At the PBEsol level, the band of the Si-N stretch of NH2 bonded to Si (2 modes per cell) at the reacting site before the step N-H* + SiMe3(NMe2) → N-SiMe3* + HNMe2 on β-Si3N4(10-10) with 4.5 NH2 and 4.5 NH per nm² (1.3 nm² cell) (remark: not checked against measurements; rough, from few k-points) shows an in-plane infrared intensity I_x + I_y per cell of 11 km/mol. According to r2SCAN+rVV10, the band of the O-C stretch of CH3 bonded to O (mixed with the Hf-O stretch of O bonded to C and Hf; the highest in wavenumber of 3 such; one mode per cell) at the reacting site before the step O-Hf(OMe)3* → O-HfH(OMe)2* + H2C=O (earlier: Hf(OMe)4 monomer binds at O-H and loses OMe as MeOH) on α-cristobalite SiO2(101) with 4.9 single silanols per nm² (1.6 nm² cell) (remark: not checked against measurements) has an integrated IR absorption intensity per cell, polarised along the surface normal of 160 km/mol. According to rev-vdW-DF2, the band of the umbrella of CH3 bonded to Si (one mode per cell) at the reacting site after the step SiH3CH3(g) → SiH2CH3* + H* (at the two atoms of one dimer (bare Si and bare Si)) on Si(001)-2×1 surface without adsorbates (2.4 nm² cell) (remark: not checked against measurements; the product may have lower forms) has an integrated IR absorption intensity per cell, polarised along the surface normal of 1.0 km/mol. At the rev-vdW-DF2 level, the band of the bend of CH bonded to two C and Hf (mixed with the C-C stretch of CH bonded to two C and Hf; the 3rd highest in wavenumber of 6 such; 4 modes per cell) at the reacting site after the step O-H* + HfCp2Cl2 → O-Hf(C5H5)2Cl* + HCl on hydroxylated m-HfO2(-111) with 2.3 terminal and 2.3 bridging OH groups per nm² (1.3 nm² cell) (remark: not checked against measurements; the product may have lower forms) shows an integrated IR absorption intensity per cell, polarised along the surface normal of 1.9 km/mol. According to r2SCAN+rVV10, the band of the bend of SiH bonded to three Mo (the lower in wavenumber of 2 such; one mode per cell) at the reacting site after the step SiH3(NiPr2) → SiH3* + NiPr2* on bare Mo(110) (1.1 nm² cell) (remark: not checked against measurements; the product may have lower forms) has an integrated IR absorption intensity per cell, polarised along the surface normal of 1.5 km/mol. At the PBEsol level, the band of the skeletal bend at CH bonded to two C and Ru (mixed with the bend of CH bonded to two C and Ir; skeletal bend at Ru bonded to five C and three Ir; the higher in wavenumber of 2 such; 2 modes per cell) at the reacting site after the step RuCp2 → Ru(C5H5)* + C5H5* on clean Ir(111) surface (1.0 nm² cell) (remark: not checked against measurements; the product may have lower forms) shows an integrated IR absorption intensity per cell, polarised along the surface normal of 6.6 km/mol. According to PBEsol, the band of the umbrella of CH3 bonded to N (2 modes per cell) at the reacting site before the step NMe2* + H* → HNMe2 (earlier: HNMe2 dissociates at a bond to H) on clean Rh(111) surface (1.0 nm² cell) (remark: not checked against measurements) has an integrated IR absorption intensity per cell, polarised along the surface normal of 4.4 km/mol. At the rev-vdW-DF2 level, the band of the symmetric Zn-O stretch of O bonded to Al and three Zn (mixed with the motion of the slab's own bonds; one mode per cell) at the reacting site before the step AlMe2* → AlMe* + Me* (earlier: AlMe3 monomer dissociates at its bond to Me) on bare amorphous InGaZnO4 (1.2 nm² cell) (remark: not checked against measurements; one small patch, and a learned potential made the glass; less sure, as it couples to atoms that were held) shows an integrated IR absorption intensity per cell, polarised along the surface normal of 11 km/mol. At the rev-vdW-DF2 level, the band of the bend of OH bonded to three La (the highest in wavenumber of 3 such; one mode per cell) at the reacting site before the step O-HfCl3* + H2O → O-HfCl2(OH)* + HCl (earlier: HfCl4 binds at O-H and loses Cl as HCl) on hydroxylated hexagonal La2O3(0001) surface with 10.0 OH/nm² (1.2 nm² cell) (remark: not checked against measurements; one of several forms of this termination) shows an integrated IR absorption intensity per cell, polarised along the surface normal of 0.2 km/mol. At the rev-vdW-DF2 level, the band of the skeletal bend at N bonded to two C and Ge (mixed with the motion of the slab's own bonds; skeletal bend at Ge bonded to three Ge and N; the lower in wavenumber of 2 such; one mode per cell) at the reacting site after the step Ge-H* + Hf(NEtMe)4 → Ge-NEtMe* + HfH(NEtMe)3 on H/Ge(100)-(2×1) at 1 ML coverage (one H on each dimerized Ge) (1.3 nm² cell) (remark: not checked against measurements; the product may have lower forms) shows an integrated IR absorption intensity per cell, polarised along the surface normal of 0.0 km/mol. At the r2SCAN+rVV10 level, the band of the Hf-Cl stretch of Cl bonded to Hf (mixed with the Hf-O stretch of O bonded to Hf and three Zr; one mode per cell) at the reacting site after the step O-H* + O-HfCl3* → (O)2HfCl2* + HCl (earlier: HfCl4 binds at O-H and loses Cl as HCl) on hydroxylated (-111) surface of monoclinic ZrO2 with 4.5 bridging OH groups per nm² (1.3 nm² cell) (remark: not checked against measurements; the product may have lower forms; less sure, as it couples to atoms that were held) shows an integrated IR absorption intensity per cell, polarised along the surface normal of 54 km/mol. According to r2SCAN+rVV10, the band of the symmetric Si-C stretch of CH3 bonded to Si (one mode per cell) at the reacting site after the step O-H* + O-SiMe2(NMe2)* → (O)2SiMe2* + HNMe2 (earlier: SiMe2(NMe2)2 binds at O-H and loses NMe2 as HNMe2) on hydroxylated α-Al2O3(0001) with a bridging OH density of 15.3 nm⁻² (1.4 nm² cell) (remark: not checked against measurements; the product may have lower forms) has an integrated IR absorption intensity per cell, polarised along the surface normal of 0.4 km/mol.